Simulation summary

r²SCAN with semicore states predicts that an O atom (bonded to 2 In and 2 Zn at 1.97 to 2.17 Å) in a-InGaZnO₄ (cooling rate 3 K/ps) (pristine, quenched model 7) (remark: such values missed their lab check; a learned potential made the glass) has a ¹⁷O NMR quadrupolar coupling parameter C_Q of 1.85 MHz.